DFT results

Compound & System & Theory & Remark & Hf IAO charge (ground state) [e] \\
\hline
HfO$_{2}$/SiO$_{2}$/Si(110) & Hf atom (bonded to 7 O at 1.99 to 2.38 Å; 1.9 Å from the defect's centre; 5.1 Å into the amorphous HfO2 from the SiO2/HfO2 interface nearest the channel's lower face) at an O vacancy (charge +2; 4.8 Å into the amorphous HfO2 from the SiO2/HfO2 interface nearest the channel's upper face) in a stack & HSE06 hybrid DFT & one small model of the interface; includes a wider rearrangement of the stack & 1.55 \\
HfO$_{2}$ with an interfacial layer of SiO$_{2}$ on Si$_{0.5}$Ge$_{0.5}$(001) strained to match silicon & Hf atom (bonded to 7 O at 1.96 to 2.40 Å; 0.3 Å into the amorphous SiO2 from the SiO2/HfO2 interface nearest the channel's lower face) in a stack & HSE06 hybrid DFT & one small model of the interface; the alloy is an ordered stand-in & 1.61 \\